First-principles data

formula, symmetry, case, theory, remark, result, experiment
β-gallium oxide, C2/m, "N replacing O, 4i Wyckoff site, 3 Ga neighbours, mean distance 1.87 Å", G₀W₀@r2SCAN + r2SCAN relaxation energies, the host's gap may be too narrow; not converged with the cell's size; not checked against measurements, transition level above valence band (0/-1) 3.35 eV, "Ga2O3 (β, C2/m): defect level above the valence band = 0.165 eV (film, for N, acceptor)"
CuAu-ordered Ga₀.₅Al₀.₅As, -, "Sn replacing As, ordered alloy", HSE06, a lower state may be missing; not checked against measurements, transition level above valence band (0/-1) 0.51 eV; transition level below conduction band (0/-1) 1.34 eV, -
hexagonal boron nitride, -, Zn replacing B, r2SCAN+rVV10 with HSE06 band edges + a polaron self-interaction correction, the host's gap may be too narrow; this method missed its lab check, transition level above valence band (0/-1) 2.54 eV; transition level below conduction band (0/-1) 2.97 eV, -
magnesium oxide, -, "S replacing O, total magnetization (μB): 0 for q = +2, 1 for q = +1", HSE06, -, transition level above valence band (+2/+1) 0.46 eV; transition level below conduction band (+2/+1) 6.08 eV, -
m-hafnium oxide, -, Co at an interstitial site, HSE06, a lower state may be missing; less sure for a partly filled d or f shell; the host's gap may be too narrow; this method missed its lab check, transition level above valence band (+3/+2) 1.03 eV; transition level below conduction band (+3/+2) 4.66 eV; transition level above valence band (+2/+1) 3.00 eV; transition level below conduction band (+2/+1) 2.68 eV; transition level above valence band (+1/0) 4.63 eV; transition level below conduction band (+1/0) 1.05 eV, -
an extra La atom in amorphous SiOCN with 11% H, -, mean over cells' lowest sites, DD-PBE0 on r2SCAN geometries, not checked against measurements; the glass is a bond-switching model; charge or spin leaves the guest in some cells, transition level above valence band (+1/0) 4.89 eV, -
cadmium telluride, -, Sn replacing Te, HSE06, "spin-orbit coupling matters here, and is left out", transition level above valence band (+2/0) 0.56 eV; transition level below conduction band (+2/0) 1.01 eV; transition level above valence band (0/-1) 0.94 eV; transition level below conduction band (0/-1) 0.63 eV, -
aluminum arsenide, -, F at an interstitial site, r2SCAN with HSE06 band edges, a lower state may be missing, transition level above valence band (+1/-1) 0.44 eV; transition level below conduction band (+1/-1) 1.65 eV, -
silicon, -, "substitutional B atom paired with a substitutional Zn atom, total magnetization (μB): 1 for q = 0, 0 for q = -1", DD-r2SCAN, the spin is unsure, transition level above valence band (0/-1) 0.23 eV; transition level below conduction band (0/-1) 0.92 eV, -
ZnTe, F-43m, interstitial F, r2SCAN+rVV10 with HSE06 band edges, "a lower state may be missing; spin-orbit coupling matters here, and is left out", transition level above valence band (+1/-1) 0.27 eV; transition level below conduction band (+1/-1) 2.06 eV, -
a-SiOₓ with x = 1.5 and one extra In atom, -, "lowest-energy site per supercell, averaged over supercells", DD-PBE0 on r2SCAN geometries, "not checked against measurements; the glass is a bond-switching model; a charge between them is left out, as it didn't stay on the guest", transition level above valence band (+3/+1) 0.59 eV, -
H_Se point defect in a free-standing Cairo-pentagonal PdSe₂ monolayer, -, -, dielectric-dependent range-separated hybrid r2SCAN, such values missed their lab check, transition level above valence band (+1/0) 1.10 eV; transition level below conduction band (+1/0) 1.70 eV; transition level relative to the vacuum level (+1/0) -5.20 eV; transition level above valence band (0/-1) 1.50 eV; transition level below conduction band (0/-1) 1.30 eV; transition level relative to the vacuum level (0/-1) -4.80 eV, -
gallium nitride, -, "Cr replacing Ga, lowest formation energy configuration for each q", DD-r2SCAN, not checked against measurements, transition level above valence band (+1/0) 2.19 eV; pressure coefficient of the transition level's height above the valence band (+1/0) 12 meV/GPa; pressure coefficient of the transition level's depth below the conduction band (+1/0) 25 meV/GPa, -
germanium, -, substitutional Ru atom, DD-RSH-CAM, "an unsure finite-size correction; spin-orbit coupling matters here, and is left out; less sure for a partly filled d or f shell; this method missed its lab check", transition level above valence band (0/-1) 0.53 eV; transition level below conduction band (0/-1) 0.18 eV, -
3C-silicon carbide, -, Gd replacing Si, G₀W₀@r2SCAN + r2SCAN relaxation energies, not converged with the cell's size; not checked against measurements; 4f levels left out, transition level above valence band (0/-1) 1.15 eV, -
IGZO, P2/m, "W replacing In, ordered cation arrangement, at the In site with 6 O nearest neighbours, mean distance 2.19 Å, net magnetization 1 μB in charge state +2 and 2 μB in charge state +1", HSE06, -, transition level above valence band (+2/+1) 2.62 eV; transition level below conduction band (+2/+1) 0.40 eV, -